Calculated properties

We ran DFT-r2SCAN on ThSi (P63/mmc) (+1.5% uniaxial strain along [0001]) and found that its D(E) averaged from about 0.2 eV below to about 0.2 eV above E$_{F}$ is 0.177 states/eV per atom, its avg. Fermi velocity v$_{F}$ is 3.422 10⁵ m/s, its elastic strain energy is 4.117 meV atom⁻¹ and its σ (uniaxial, tension positive) is 2.570 GPa.

We ran DFT-PBEsol on W2C (P-31m) and found that its D(E) averaged from about 0.2 eV below to about 0.2 eV above E$_{F}$ is 0.564 states/eV per atom.

We ran PBEsol+D3(BJ) on trigonal ordered Mg$_{0.25}$Cd$_{0.25}$Zn$_{0.5}$S (P3m1) and found that its effective mass of electrons is 0.17 mₑ.

We ran DFT-PBEsol on trigonal ZrS$_{2}$ (P$\bar{3}$m1) (-2.25% biaxial strain parallel to (0001)) and found that its calculated VBM–CBM gap is 0.43 eV. Experimentally, unstrained ZrS2 (1T, P-3m1) has a band gap of 1.68 eV.

When anti-CdI2-type Ta$_{2}$C is calculated with DFT-PBEsol (remark: without LO-TO splitting), the ω$_{max}$(Γ) is 667 cm^-1.

When orthorhombic CaTeO$_{4}$ (Cmcm) is calculated with DFT-PBEsol, the formation enthalpy is -1.67 eV atom⁻¹.

We ran HSE06@PBE on a two-dimensional (2D) nanosheet of SbNbC$_{2}$ (ΔL/L$_{0}$ = +2.4% along the in-plane direction orthogonal to a shortest lattice vector, other dimensions clamped) (remark: doubtful) and found that its E$_{vac}$ − E$_{CBM}$ is 4.68 eV.

When YPb2TaO6 (Amm2) (+4.5% uniaxial strain along [010], other dimensions held) is calculated with PET-OMAD-S (machine-learned potential), the elastic strain energy is 12.97 meV atom⁻¹ and the σ (uniaxial, tension positive) is 5.738 GPa.